First-principles data

Formula  Case  Theory  Remark  Initial-state In 1s core-level shift (CLS) from the mean In binding energy in the defect-free film [eV]  Initial-state contribution to the In 1s binding energy shift, referenced to the same atom with no defect present [eV]
amorphous InGaZnO$_{4}$ quenched at 270 K/ps  In atom (bonded to 6 O; 2.70 Å from the defect) at an O vacancy holding two H (charge +2; as one H on metal and a hydroxyl; the missing O was bonded to 1 In, 1 Ga and 2 Zn; nearest metals Ga at 1.8 Å, Zn at 2.1 Å, In at 2.3 Å, Zn at 2.5 Å and Zn at 3.3 Å)  DFT (r2SCAN)  not checked against measurements; a learned potential made the glass; without the cell's charged background, about 0.2 eV higher per unit of positive charge; with the core hole its sign may differ  0.45  0.50